We ran HISS on the Co3 Fe4 Pd1 (100) surface (space group I4/mmm) (5.8 Å film) and found that its calculated band gap E_g is 0.00 eV.